Calculated properties

[PBE0] triclinic ordered CaHf0.25Ti0.75SiO5 (P-1): static k value = 28
[r2SCAN] orthorhombic Al2O3 (Cmc2_1): static k value = 5 [measured: Al2O3 (R-3c): static permittivity = 9.7 (96% alumina ceramic)]
[r2SCAN] tetragonal BiB2S4 (P4/nnc): static k value = 15
[r2SCAN+U, with HSE06's ε∞] triclinic MnTiGeO5 (P-1): static k value = 15
[r2SCAN] tetragonal ZnAl2SnN4 (I-42m): static k value = 10
[HSE06] tetragonal Cs2Tl8Al10HfGe9O40 (P-4): static k value = 12
[r2SCAN] rhombohedral LiAl3O4(OH)2 (R3m): static k value = 30
[r2SCAN] rhombohedral RbPbF3 (R3c): static k value = 12
[r2SCAN+U, with HSE06's ε∞] maricite-type NaFePO4: static k value = 10
[r2SCAN+D4] monoclinic Li2I3 (C2/m): static k value = 23
[r2SCAN+U, with HSE06's ε∞] orthorhombic Sr4CrV3O12 (Cmmm): static k value = 72
[r2SCAN+U, with HSE06's ε∞] orthorhombic Mn2TiO6 (Pnnm): static k value = 34
[r2SCANh] cubic Li3Sm3Te2O12 (Ia-3d): static k value = 11
[r2SCAN0] cubic Sc2O3: static k value = 14 [measured: static permittivity = 14 (bixbyite)]
[r2SCANh] tetragonal SrBe(CN2)2 (I4/mcm): static k value = 8
[r2SCAN] GeSi2O6 (C2): static k value = 5
[HSE06+D3] rhombohedral As2Se2S (R-3m): static k value = 368
[r2SCAN+rVV10] K2NaSbSeS3 (P21): static k value = 8
[HSE06] rhombohedral TiSnO3 (R3m): static k value = 66
[r2SCAN+rVV10] monoclinic Pb3Bi2Te6 (C2/m): static k value = 282
[r2SCAN+U] triclinic TiV2O7 (P1): static k value = 66
[r2SCANh] PbTiO3 (R3m): static k value = 192 [measured: PbTiO3 (phase not stated): static permittivity = 200 (approximate, ceramic with PbTiO3 main phase)]
[HSEsol] cubic BSb (F-43m): static k value = 11
[r2SCAN] Mg3MoAs2S2 (P63/mmc): static k value = 18